DFT results

## F at the Rh(111)/TiN(111) coincidence interface with Ti-terminated TiN, one solute atom per 1.00 nm², matched at 16:13 surface cells, rotated by 13.9°, TiN strained by -0.4% and -0.4%
r2SCAN results
remark: not checked against measurements; an idealized interface, with no sites tried inside the TiN; the conductor would break within itself first
free-surface segregation energy from a substitutional site in bulk Rh (negative if bound) (solute on the TiN fracture surface): -6.43 eV

## W segregated at the Σ5 (310)[001] symmetric tilt grain boundary in fcc Rh, one solute atom per 0.91 nm²
r2SCAN results
remark: not checked against measurements
free-surface segregation energy from a substitutional site in bulk Rh (negative if bound) (solute at its most stable site on either fracture surface): -0.37 eV

## Cu segregant at the coincidence interface between Rh(111) and β-Si3N4(0001), one solute atom per 1.56 nm², matched at 25:3 surface cells, rotated by 30°, Si3N4 strained by 2% and 2%
r2SCAN results
remark: not checked against measurements; an idealized interface, with no sites tried inside the Si3N4; the host has moments that may be an artifact; may not be fully relaxed; includes a transfer of charge that parted faces wouldn't have
free-surface segregation energy from a substitutional site in bulk Rh (negative if bound) (solute on the Si3N4 fracture surface): 0.38 eV

## Ti segregant at the Al-terminated Rh(111)/α-Al2O3(0001) coincidence interface, one solute atom per 0.75 nm², matched at 3:1 surface cells, rotated by 30°, Al2O3 strained by -2.2% and -2.2%
r2SCAN results
remark: not checked against measurements; an idealized interface, with no sites tried inside the Al2O3; the cell's two interfaces act on each other across the thin layer; the host has moments that may be an artifact
free-surface segregation energy from a substitutional site in bulk Rh (negative if bound) (solute on the Rh fracture surface): -0.45 eV